First-principles data

Compound & Case & Method & Remark & Height relative to the layer mid-plane (negative below) [Å] \\
\hline
one vanadium atom on free-standing monolayer 1H-WS2 with oxygen in place of one sulfur of the upper face & adatom binding site reached from the lower side & r2SCAN+rVV10 & this method missed its lab check & -2.89 \\